We ran DD-PBE0 on HSE06 geometries on the P<sub>N</sub>–Li<sub>Ga</sub> pair in wurtzite GaN [No. 186] (charge -1, spin 1/2, about C3v symmetry, nucleus: Ga with 4 N at 1.89 to 1.97 Å, 3.62 Å from the atom with the most spin, mean of 6 alike) and found that its ⁶⁹Ga quadrupole coupling constant is -19.9 MHz and its spin-up minus spin-down electron count in the atom's Voronoi cell is -0.001 electrons.
When the In<sub>Ga</sub>–Fe<sub>Ga</sub> pair in beta-Ga<sub>2</sub>O<sub>3</sub> [No. 12] (charge +1, spin 2, on the Ga site with 6 O at a mean 2.00 Å and the Ga site with 6 O at a mean 2.00 Å, about C1 symmetry, nucleus: Ga with 6 O at 1.91 to 2.13 Å, 3.03 Å from the atom with the most spin) is calculated with r2SCAN on HSE06 geometries (remark: the ground state is unsure), the ⁶⁹Ga quadrupole coupling constant is 12.8 MHz and the spin-up minus spin-down electron count in the atom's Voronoi cell is 0.005 electrons.